First-principles data

non-crystalline In-Zn oxide of metal composition In:Zn = 1:3, O atom (of a hydroxyl; neighbours Zn at 2.09 Å (which has 4 O), In at 2.19 Å (6 O), In at 2.34 Å (6 O); H at 0.986 Å; 0.99 Å from the defect) at interstitial H (charge +1; as a hydroxyl; nearest metals Zn at 2.4 Å, Zn at 2.4 Å, Zn at 2.6 Å, In at 2.6 Å and In at 2.9 Å), 1 eV broadening, energy scale calibrated to ZnO's measured peak by r2SCAN with half a core hole (remark: such values missed their lab check; a learned potential made the glass) => E_onset (O K-edge, σ = 0.25 Mb) 533.58 eV, intensity-weighted mean energy of the O K-edge absorption (528–548 eV) 539.81 eV, photon energy of the 1st of 3 absorption maxima at the oxygen K edge 536.0 eV, energy position of oxygen K-edge XANES peak 2 of 3 539.4 eV, E_peak (O K-edge absorption, peak 3 of 3) 543.2 eV
α-cristobalite SiO2(101) with 4.9 single silanols per nm², band of the C-C stretch of CH3 bonded to C (mixed with the antisymmetric N-C stretch of CH2 bonded to C and N; rock of CH3 bonded to C; one mode per cell) at the reacting site after the step O-SiMe3* + SiH2(NEt2)2 → O-SiH2(NEt2)* + SiMe3(NEt2) (earlier: SiMe3(NMe2) binds at O-H and loses NMe2 as HNMe2), 1.6 nm² cell by PBEsol (remark: such values missed their lab check in r2SCAN+rVV10; the product may have lower forms) => harmonic frequency 1052 cm-1
sellaite (MgF2), Er_{Mg}, with the pure elements as reservoirs by rev-vdW-DF2 with HSE06 band edges (remark: the guest's 4f shell is frozen; not checked against measurements) => ΔHf (EF = E_VBM + Eg/2) -1.30 eV, equilibrium charge state for a mid-gap Fermi level 1 e
Ti [P63/mmc], Cl migration by the interstitial mechanism, in the fastest direction, within the (001) plane, under 1 bar of Cl2, as if the solution stayed dilute and no compound formed by r2SCAN+rVV10 + harmonic transition-state theory on rescaled r2SCAN geometries and vibrations (remark: not checked against measurements; beyond the dilute limit, so only a formal value) => base-10 logarithm of the permeability in atoms per meter per second at 100 °C 11.4, base-10 logarithm of the permeability in atoms per meter per second at 400 °C 14.1, base-10 logarithm of the permeability in atoms per meter per second at 800 °C 15.4
monoclinic HfO2, Mg_{Hf}–S_{O} complex, charge +1, spin 1/2, on the O site with 3 Hf at a mean 2.08 Å, about C1 symmetry, nucleus: S with 1 O at 1.61 Å, 1 Mg at 2.43 Å and 2 Hf at 2.70 to 2.95 Å, part of the defect and with the most spin by r2SCAN on HSE06 geometries (remark: this charge is never the stable one) => ³³S nuclear quadrupole coupling constant 49.9 MHz, net spin within the atom's Voronoi cell 0.576 electrons
amorphous Al2O3 on an amorphous InGaZn4O7 substrate, O atom (bonded to 1 O at 1.45 Å, 1 Zn at 2.06 Å and 2 In at 2.24 to 2.27 Å; 3.5 Å from the defect's centre; 5.2 Å into the amorphous InGaZn4O7 from the interface) at interstitial O (charge 0; 2.5 Å into the amorphous InGaZn4O7 from the interface) in a stack by r2SCAN ΔSCF on HSE06 geometries (remark: atoms' shifts narrowly missed their lab check; one small model of the interface; includes a wider rearrangement of the stack; atoms move off their sites) => O 1s binding energy shift relative to the average inside the defect-free amorphous InGaZn4O7 2.35 eV
the aqueous cleavage of the Si-O bond of Si(OSiH3)F2-OSiH3 (a cluster model of SiO2) by water, 6 further explicit waters, in pure water, associative path by LC-ωPBE-D3(BJ)/SMD//B3LYP-D4 (remark: this method missed its lab check; the change with temperature is unreliable) => base-10 logarithm of the per-bond Eyring rate (s⁻¹) in neat water at 80 °C 4.5, base-10 logarithm of the per-bond Eyring rate (s⁻¹) in neat water at 160 °C 4.3
interstitial In in densified vitreous SiO2, charge +1, Fermi level at mid-gap, mean over cells' lowest sites by r2SCAN+rVV10 on r2SCAN geometries (remark: not checked against measurements; the glass is a bond-switching model) => solution energy relative to bulk In 0.34 eV, incorporation energy relative to an isolated In atom -2.30 eV
Ta(NMe2)5 adsorbed on bare GaAs(110), coverage 0.74 per nm², intact by HSE06-D3//r2SCAN+rVV10 (remark: the same calculation in r2SCAN+rVV10 missed its lab check) => adsorption energy, negative when adsorption is favourable -1.66 eV
restructured, hydroxylated tetragonal-phase SrTiO3(001) slab, SrO-terminated, with OH bridging pairs of Sr and lattice OH, with 6.6 HF per square nanometre adsorbed, removal of one surface atom as H2O(g), 1.21 nm² cell by HSE06//r2SCAN+rVV10 (remark: not checked against measurements; a rebuilt layer, which a real surface needn't reach; an upper bound) => E_rem, lowest value among the sites found, any ligands sourced from the surface 0.61 eV
amorphous In-Ga-Zn oxide (In:Ga:Zn = 1:2:1), O atom (neighbours Ga at 2.00 Å (which has 6 O), Zn at 2.02 Å (4 O), In at 2.19 Å (6 O), In at 2.19 Å (5 O)), defect-free, quenched sample 8 by HSE06 ΔSCF on r2SCAN geometries (remark: not checked against measurements; a learned potential made the glass) => ΔBE(O 1s) relative to the O mean in the defect-free film -0.24 eV
4H-SiC, As_{Si}–H_{i} complex, on the quasi-cubic site of Si, net spin 0 μB at charge +2 and 1 μB at charge +1, in a metastable form at charge +2 by r2SCAN (remark: one charge is never the lowest (negative U); the pair isn't bound at some charges; from an extrapolated curve; such values missed their lab check) => energy released on relaxing charge state +1 from the equilibrium geometry of charge state +2 to its own 2.50 eV
reaction HCl* → Cl* + H* on Ru/Si-terminated CsCl-type RuSi(110) precovered with 6.2 P per nm², 0.97 nm² cell by RPBE//rev-vdW-DF2 (remark: it binds differently on the clean surface) => ΔEa,app (covered − clean), with gas-phase reference states 0.21 eV
polar orthorhombic (Pca21) Hf0.5Zr0.5O2 with Zn on 6.25% of the cation sites and W on 6.25% of the cation sites, stress-free, one quasi-random Hf14Zr14Zn2W2O64 cell, uniform polarization reversal with the polar and spacer layers swapping roles by r2SCAN+rVV10 (remark: another path to the same state is lower) => volume per cation at the transition state 35.24 Å^3, theoretical bandgap energy (at the transition state) 3.0 eV
hydroxylated monoclinic ZrO2 (-111) facet with 4.5 μ-OH groups per nm², Hf atom (bonded to O and 11 C, and to O of the surface) of intact adsorbed Hf(MeCp)2Me(OMe), coverage 0.75 per nm² by HSE06 ΔSCF on r2SCAN+rVV10 geometries (remark: its lab check passed, but had no case like this; its calibration, in a metal, may not carry over; less sure for a transition metal in a compound) => Hf 4f7/2 BE (vs. E_vac of the adsorbate-free surface, one-point calibration to experiment) 20.70 eV
O3 on alpha-Al2O3(0001) bearing 5.1 singly coordinated OH and 5.1 bridging OH per nm², coverage 0.73 per nm², intact by HSE06-D3//r2SCAN+rVV10 (remark: not checked against measurements; a bond of the surface opens) => adsorption energy, negative when adsorption is favourable -0.01 eV
first transition state in the aqueous cleavage of the Si-O bond of Si(OH)3-OH by water (helped by H2SO4), 3 further explicit waters, etchant at 1 mol/L, its parts already together, associative path; at this point: Si-O forms and H transfer by B3LYP-D4/C-PCM => silicon–oxygen separation along the bond to the leaving group 1.747 angstrom, imaginary frequency magnitude 161 cm-1, length of the partially formed Si-O bond 2.295 angstrom, forming bond–leaving group bond angle 178 deg
InAs [F-43m], under a constant hydrostatic tension of 2 GPa, in tension along [111], other stresses relaxed, stress and strain counted from the hydrostatic state by HSE06 on r2SCAN geometries (remark: not checked against measurements) => ideal tensile strength estimated at the r2SCAN peak strain 7.95 GPa
Ge(100)-(2×1) with one OH and one H per dimer, all OH on the same side of the dimer row, reaction O-H* + SiH(NMe2)3 → O-SiH(NMe2)2* + HNMe2 (first ligand exchange), 1.28 nm² cell by transition-state theory on ωB97M-V//r2SCAN+rVV10 with a CCSD(T) cluster correction (remark: r2SCAN+rVV10 missed its lab check on barriers) => common logarithm of the rate constant in s⁻¹ for the adsorbed reactant to cross the barrier at 100 °C 3.0, common logarithm of the rate constant in s⁻¹ for the adsorbed reactant to cross the barrier at 200 °C 5.0, common logarithm of the rate constant in s⁻¹ for the adsorbed reactant to cross the barrier at 300 °C 6.3, common logarithm of the rate constant in s⁻¹ for the adsorbed reactant to cross the barrier at 400 °C 7.2
low-density a-InGaZnO4 (ρ = 5.53 g/cm³), O atom (bonded to 2 In and 1 Ga; 3.90 Å from the defect) at interstitial H (charge -1; as H on metal; nearest metals Ga at 1.5 Å, Ga at 2.7 Å, Ga at 2.8 Å, Ga at 3.2 Å and Zn at 3.3 Å) by r2SCAN (remark: such values missed their lab check; a learned potential made the glass; usually not the lowest form at this charge; includes a lasting rearrangement of the glass) => nuclear quadrupole coupling constant C_Q of ¹⁷O 5.42 MHz, ηQ 0.32
amorphous Ta2O5 with 4.7 OH per nm², N atom (in C4H13N2OTi; bonded to 2 C and Ti) of the adsorbed product of the step O-Ti(NMe2)3* + H2O → O-Ti(NMe2)2(OH)* + HNMe2 (earlier: Ti(NMe2)4 binds at O-H and loses NMe2 as HNMe2), coverage 0.79 per nm² by PBEsol ΔSCF on r2SCAN+rVV10 geometries (remark: its lab check passed, but had no case like this; one small patch, and a learned potential made the glass; the surface is metastable, as it has a lower form; the product may have lower forms) => N 1s BE (vs. E_vac of the adsorbate-free surface, one-point calibration to experiment) 403.03 eV
an N vacancy near the interface of HfO2 on GaN(0001), 6.2 Å into the GaN from interface 2, the N face, (000-1), of GaN against HfO2, at a site bonded to 4 Ga by r2SCAN (remark: one site in one model; a metastable level in HSE06; the same calculation in HSE06 missed its lab check) => energy of the +3/+2 transition level relative to the valence-band edge of GaN 0.06 eV
isolated Bi adatom at the B-type step (triangular microfacet) on Pd(111) by transition-state theory on PBEsol (remark: the same calculation in r2SCAN+rVV10 missed its lab check on barriers; the program warned about an electronic state) => hopping rate per path along the step edge, at its foot, at 25 °C 310 s⁻¹, hopping rate per path along the step edge, at its foot, at 100 °C 27000 s⁻¹, hopping rate per path along the step edge, at its foot, at 250 °C 4.4e+06 s⁻¹, hopping rate per path along the step edge, at its foot, at 400 °C 7.3e+07 s⁻¹
AlF adsorbed on Ir(100), 1.19 nm² cell by optB88-vdW//rev-vdW-DF2 (remark: not checked against measurements) => integral adsorption energy per adsorbate at 0.8 nm⁻² (negative if bound) -3.94 eV, integral adsorption energy per adsorbate at 3.4 nm⁻² (negative if bound) -4.13 eV, integral adsorption energy per adsorbate at 6.7 nm⁻² (negative if bound) -4.14 eV, integral adsorption energy per adsorbate at 8.4 nm⁻² (negative if bound) -4.06 eV, integral adsorption energy per adsorbate at 10.1 nm⁻² (negative if bound) -3.96 eV, integral adsorption energy per adsorbate at 11.8 nm⁻² (negative if bound) -3.80 eV
CdTe, Na_{Cd}–V_{Cd} complex, in its lowest form at each charge by HSE06 (remark: not checked against measurements) => variation in defect formation energy with Fermi level at the top of the valence band, charge state -1, isotropic volume change of -1.5% -73 meV, variation in defect formation energy with Fermi level at the top of the valence band, charge state -1, isotropic volume change of +1.5% 45 meV, strain-induced change in formation energy of the defect in charge state -1 with the Fermi level at the valence band maximum, most favourable orientation, (001) biaxial strain of -2% -276 meV, strain-induced change in formation energy of the defect in charge state -1 with the Fermi level at the valence band maximum, most favourable orientation, (001) biaxial strain of +2% -127 meV, change in defect formation energy at -1% strain under uniaxial stress along [110] for charge state -1, most favorable orientation, Fermi level at the VBM -121 meV, change in defect formation energy at +1% strain under uniaxial stress along [110] for charge state -1, most favorable orientation, Fermi level at the VBM -32 meV
cubic diamond (C), O_{C}–O_{C} complex, charge -1, spin 1/2, about Cs symmetry by DD-PBE0 on HSE06 geometries => total spin population on the C atoms 0.88 electrons, total spin population on the O atoms 0.12 electrons
orthorhombic antipolar Hf0.25Zr0.75O2 (space group No. 61, Pbca) containing barium on 3.12% of its cation sites and charge-balancing oxygen vacancies on 1.56% of its O sites, stress-free, one quasi-random Zr24Hf7BaO63 cell by r2SCAN+rVV10 (remark: not checked against measurements) => shortest cell edge in the pseudocubic setting 5.025 angstrom, intermediate pseudocubic lattice parameter 5.107 angstrom, longest pseudocubic lattice parameter 5.273 angstrom
alpha-quartz GeO2 [P3121], Fe migration by the interstitial mechanism, path: the lowest for long-range travel along one line, charge +3 by HSE06 (remark: the supercell may bias an open shell's anisotropy; not checked against measurements) => biaxial strain sensitivity of the activation energy for migration, (001) plane, tension positive -61 meV/%, min. dE_m/dε over orientations (uniaxial stress ∥ [100], tensile ε > 0) -44 meV/%, (∂Em/∂ε)_max over orientations, uniaxial stress along [100], tension positive 10 meV/%
bare (0001)-oriented slab of hexagonal La2O3, Br atom (bonded to 2 La of the surface; accepting an H bond from O) of reacted HBr (split into Br (on La) and H (on O)), coverage 0.83 per nm² by r2SCAN ΔSCF on r2SCAN+rVV10 geometries (remark: not checked against measurements; other products may be lower) => Br 3d5/2 CLS in the initial-state approximation, relative to Br bonded to H in isolated HBr molecules -2.20 eV
gaseous SiF4(py), name: tetrafluoro(pyridine)silicon by binary-encounter-Bethe (BEB) theory on Hartree-Fock orbitals with an ωB97M-V threshold (remark: this method missed its lab check) => total electron-impact ionization cross section at the peak 16.1 Å²
amorphous In-Ga-Zn-O (In:Ga:Zn = 1:1:2), Ga atom (bonded to 4 O; 3.99 Å from the defect) at an O vacancy holding one H (charge +1; as H on metal; the missing O was bonded to 2 Ga and 1 Zn; nearest metals Ga at 1.7 Å, Zn at 2.1 Å, Ga at 2.4 Å, Zn at 3.5 Å and Zn at 3.6 Å) by LAK on r2SCAN geometries (remark: such values missed their lab check; a learned potential made the glass; the sign means little, as η is near 1) => ⁷¹Ga QCC (C_Q) 8.1 MHz
initially bare Cu(110), then modified (added Cl: 8.4 per nm²), recoil ejection of Cu from the surface, kick along the outward normal to the Cu atom, which has 7 Cu-Cu and 2 Cu-Cl bonds to the surface and lies 1.82 Å below the highest atom, 0.72 nm² cell at 0 K by r2SCAN molecular dynamics (remark: this method missed its lab check on differences between elements' cohesive energies; it passes close to another atom) => recoil energy threshold for removal of Cu as CuCl2 5.98 eV